We ran r2SCAN on Si-site As at the Si-core 90° partial (Shockley type, basal plane) in SiC [P6_3mc] (4H polytype, Burgers vector 1/3⟨1-100⟩, line along ⟨11-20⟩, glide plane (0001), core structure: glide set, with the double-period reconstruction, one defect per 12.3 Å of line) (remark: this method missed its lab check in Si) and found that its binding energy to the dislocation (positive if they attract, charge +1) is 0.95 eV.
We ran r2SCAN molecular dynamics on a PKA on the Ga sublattice of GaP [F-43m] (bonded to 4 P, 144-atom cell at 0 K, kicked along [0.34 0.92 -1], 49° from pointing at a bonded neighbour, on a line that passes 1.0 Å from the Ga atom 3.7 Å ahead) and found that its farthest excursion of the struck atom (after a recoil of 6.91 eV) is 2.25 Å, its farthest excursion of the struck atom (after a recoil of 8.29 eV) is 2.55 Å, its farthest excursion of the struck atom (after a recoil of 9.95 eV) is 2.94 Å, its farthest excursion of the struck atom (after a recoil of 10.9 eV) is 3.23 Å and its farthest excursion of the struck atom (after a recoil of 11.9 eV) is 4.58 Å.
We ran B3LYP-D4/C-PCM on the intermediate in the aqueous cleavage of the Sn-O bond of Sn(OH)F2-OSn(OH)3 (a cluster model of SnO2) by H2O2 (keeping its O-O bond) (3 further explicit waters, etchant at 1 mol/L, a path on which the metal first binds the new group; at this point: with the bond whole and a new group other than water on the metal) and found that its Sn-O distance (bond to the leaving group) is 2.115 Å.
We ran r2SCAN+rVV10//rev-vdW-DF2 on Al-terminated Ni2Al3(10-11) slab with adsorbed cyclo[C(CH2CH3)CH2CH2CH2CH] (remark: the same calculation in rev-vdW-DF2 missed its lab check on binding energies) and found that its harmonic free energy of adsorption at 10 Pa (200 °C) is -0.26 eV, its harmonic free energy of adsorption at 10 Pa (300 °C) is 0.02 eV and its harmonic free energy of adsorption at 10 Pa (400 °C) is 0.30 eV.
We ran HSE06 on nitrogen at an interstitial site neighboring tin on the hafnium site in monoclinic HfO2 [P2_1/c] (charge 0, spin 1/2, about C1 symmetry, nucleus: Sn with 5 O at 2.02 to 2.14 Å and 1 N at 2.09 Å, part of the defect, 2.09 Å from the atom with the most spin) (remark: the isotropic part lacks core polarization) and found that its principal ¹¹⁹Sn hyperfine value (smallest in size) is 223 MHz, its principal ¹¹⁹Sn hyperfine value (middle in size) is 232 MHz and its principal ¹¹⁹Sn hyperfine value (largest in size) is 246 MHz.
When the gas-phase reaction Mo(CH3O)Cl4 + CH3OH → Mo(CH3O)2Cl3 + HCl is calculated with ωB97X-D3(BJ), the activation entropy at 298 K and 1 bar (from separated reactants, doublet path) is -181.5 J/(mol K) and the zero-point contribution to the activation enthalpy (from separated reactants, doublet path) is -7.0 kJ/mol.
When a 4-atom Ir cluster on fluorinated α-Al2O3(0001), with 15.3 bridging F per nm² (lowest form found, unreacted with the surface) is calculated with rev-vdW-DF2 (remark: the same calculation in r2SCAN+rVV10 missed its lab check), the binding energy per atom against isolated adatoms (positive if bound) is 3.61 eV, the energy to detach one atom as an isolated adatom is 5.53 eV, the energy per atom relative to the bulk metal is 3.93 eV, the binding energy per atom against free atoms (positive if bound) is 3.78 eV and the energy to split into adsorbed clusters of 2 and 2 atoms is 4.76 eV.
When an added O atom (bonded to 1 H at 0.97 Å, 1 Al at 1.83 Å and 1 As at 2.00 Å; 0.2 Å into the In0.5Ga0.5As from the interface) at an As dangling bond (backed by one Al, one Ga and one In) with added OH (charge 0; 0.6 Å into the In0.5Ga0.5As from the interface) in a stack of Al2O3 on the As-terminated (001) face of In0.5Ga0.5As is calculated with HSE06 (remark: one small model of the interface; the alloy is an ordered stand-in), the intrinsic-atomic-orbital (IAO) charge of O (ground state) is -0.70 e.
We ran PBE0-D3(BJ)/SMD//B3LYP-D4 on the aqueous cleavage of the Si-N bond of Si(OSi(OH)3)(OH)2-NHSiH3 (a cluster model of nitride with silica on it) by HF with HCl (3 further explicit waters, etchant at 1 mol/L, its parts already together, associative path) (remark: this method missed its lab check; ωB97M-V's Si-N barriers are far below those from measured etch rates) and found that its Gibbs energy barrier at 25 °C (largest rise from the reactants or any minimum reached first) is 24.3 kJ/mol and its log10 of the Eyring rate per bond in s⁻¹ (25 °C, 1 mol/L of preassociated etchant) is 8.5.
When a substitutional nitrogen atom neighboring a substitutional germanium atom in Si (net spin 1 μB at charge 0 and 0 μB at charge -1) is calculated with HISS + one-dimensional multiphonon theory with HSE06 coupling (remark: such values missed their lab check badly, and real capture can be far faster), the direct multiphonon capture cross-section at 300 K (electron capture at charge 0) is 4.5e-14 cm².
We ran r2SCAN on P on Si's site with added H near the interface of nitrided SiO2 on 4H-SiC(11-20) (2.2 Å into the 4H-SiC from interface 1) (remark: one site in one model; its depth differs with its charge; this method missed its lab check) and found that its N-H bond length (charge state +2) is 1.031 Å, its harmonic N-H stretch wavenumber (charge state +2) is 3298 cm-1, its anharmonic N-H stretch wavenumber (charge state +2) is 3137 cm-1, its harmonic N-D stretch wavenumber (charge state +2) is 2410 cm-1 and its anharmonic N-D stretch wavenumber (charge state +2) is 2323 cm-1.
We ran RPBE on rescaled PBEsol geometries on a free-standing 0.69 nm thick (100) film of Ni [Fm-3m] (4 atomic layers, 300 K, current along [001]) (remark: not checked against measurements) and found that its ballistic conductance per width is 14.4 G₀/nm, its ballistic conductance per cross-sectional area is 1.57 ×10¹⁵ S/m², its ratio to the bulk's ballistic conductance per area is 0.889, its ratio to the bulk's conductivity (at the same constant relaxation time) is 0.863 and its share of the ballistic conductance in the majority spin channel is 30 %.
We ran rev-vdW-DF2 on RhCl(PF3)2 adsorbed on Rh(211) with an Si precoverage of 4.5 nm⁻² (1.78 nm² cell) (remark: a bond is so stretched that an adsorbate may be little more than its pieces; it may split as it lands) and found that its net Bader charge on the adsorbate is -0.64 e, its work function change on adsorption is 0.02 eV and its highest harmonic wavenumber of the adsorbate is 851 cm-1.
We ran DD-r2SCAN on ruthenium on the zinc site in ZnO (net spin 1 μB at charge +3 and 0 μB at charge +2) (remark: such values missed their lab check) and found that its emission width at 0 K (electron capture at charge +3) is 0.45 eV.
When GaP (F-43m) with C on 6.25% of the Ga sites (1.5×10²¹ cm⁻³) (periodic array of neutral dopants, at the undoped r2SCAN lattice, no spin-orbit coupling) is calculated with TASK on r2SCAN geometries (remark: not checked against measurements), the share of the conduction band edge on C is 7.0 % and the spin splitting of the conduction band edge (minority minus majority) is 0.089 eV.
We ran r2SCAN on a Zn atom (with a share of the trapped electrons; neighbours O at 2.05, 2.05 and 2.09 Å; nearest metal Ga at 2.54 Å; 2.11 Å from the defect) at an O vacancy holding one H (charge -1; as H on metal; the missing O was bonded to 2 Ga and 2 Zn; nearest metals Ga at 1.8 Å, Zn at 2.1 Å, Zn at 2.1 Å, Ga at 2.4 Å and Ga at 3.3 Å) in amorphous Ga-Zn-O with Ga:Zn = 2:1 (remark: such values missed their lab check; a learned potential made the glass; metals trap two of the electrons; includes a lasting rearrangement of the glass) and found that its quadrupole coupling C_Q of ⁶⁷Zn is -12.4 MHz and its field-gradient asymmetry η is 0.49.